compound; system; method; remark; thermochemical threshold energy at 0 K [eV]
the gas-phase dissociative ionization e⁻ + RhBr(CO)2 → Rh(CO)2⁺ + Br + 2 e⁻; -; PBE0-D3(BJ)//ωB97X-D3(BJ); "not checked against measurements; a ground state's spin is unsure"; 11.05
electron-induced heterolytic cleavage SnBrI₂ → SnBrI⁺ + I⁻ in the gas phase; -; B2GP-PLYP-D3(BJ)//ωB97X-D3(BJ); not checked against measurements; 7.03
gas-phase electron-impact dissociative ionization GaCl(OH) + e⁻ → OH⁺ + GaCl + 2e⁻; -; CCSD(T)//ωB97X-D3(BJ); not checked against measurements; 14.99
ionizing electron–Mn(OH) collision yielding OH⁺ + Mn + 2e in the gas phase; -; B2GP-PLYP-D3(BJ)//ωB97X-D3(BJ); not checked against measurements; 16.14
gas-phase dissociative ionization e⁻ + CuCp(C2Me2) → CuCp + MeC≡CMe⁺ + 2 e⁻; C2Me2: 2-butyne; r²SCAN-D4//ωB97X-D3(BJ); not checked against measurements; 11.12
gas-phase dissociative electron attachment e⁻ + Al(C5Me5)Me → Al(C5Me5) + CH3⁻; -; B2GP-PLYP-D3(BJ)//ωB97X-D3(BJ); not checked against measurements; 1.09
the gas-phase dissociative electron attachment e⁻ + AlH2Br → AlHBr⁻ + H; -; CCSD(T)//ωB97X-D3(BJ); not checked against measurements; 1.81
formation of rearranged NH₂CH₂CH₂⁺ from H₂NCH₂CH₂NH₂ by electron impact in the gas phase (other products: NH₂ + 2e⁻); parent molecule: ethylenediamine; B2GP-PLYP-D3(BJ)//ωB97X-D3(BJ); this method's mean absolute error is over its lab check's limit; 8.76
Cl-atom loss on electron ionization of gaseous CuHCl (products: CuH⁺ + Cl + 2 e⁻); -; PBE0-D3(BJ)//ωB97X-D3(BJ); not checked against measurements; 11.92
dissociative attachment process e + TiHF₂ → F + TiHF⁻ in the gas phase; -; B2GP-PLYP-D3(BJ)//ωB97X-D3(BJ); "not checked against measurements; a ground state's spin is unsure"; 5.82
dissociative attachment process e + SnOCl → Cl + SnO⁻ in the gas phase; -; B2GP-PLYP-D3(BJ)//ωB97X-D3(BJ); not checked against measurements; 1.07
dissociative electron attachment to gas-phase InClI yielding Cl⁻ and InI; -; B2GP-PLYP-D3(BJ)//ωB97X-D3(BJ); not checked against measurements; -1.59